Computed values

[HSE06 ΔSCF on r²SCAN geometries] amorphous multicomponent oxide with In, Ga and Zn cations in a mole ratio of 1:2:1, O atom (of a hydroxyl; neighbours Ga at 1.85 Å (which has 4 O), Zn at 1.95 Å (4 O); H at 1.008 Å; 1.01 Å from the defect) at interstitial H (charge -1; as a hydroxyl; nearest metals Zn at 2.4 Å, Ga at 2.5 Å, Zn at 2.6 Å, Ga at 2.7 Å and Zn at 2.7 Å) (remark: a learned potential made the glass; it may ionize in a larger cell; metals trap two of the electrons, and in HSE06 such forms are almost never as stable as charge +1; without the cell's charged background, about 0.2 eV higher per unit of positive charge): O 1s BE shift vs. mean O BE of the defect-free film = 0.32 eV
[r²SCAN ΔSCF on HSE06 geometries] o-Hf₀.₅Zr₀.₅O₂(100) on a-SiO₂, O atom (bonded to 2 Hf at 1.97 to 2.64 Å and 1 Zr at 2.03 Å; 2.7 Å from the defect's centre; 3.1 Å into the orthorhombic Hf0.5Zr0.5O2 from the interface) at an O vacancy (charge 0; 5.7 Å into the orthorhombic Hf0.5Zr0.5O2 from the interface) in a stack (remark: atoms' shifts narrowly missed their lab check; one small model of the interface; the alloy is an ordered stand-in): core-level O 1s binding-energy shift (relative to the mean line inside the orthorhombic Hf0.5Zr0.5O2 without the defect) = -0.66 eV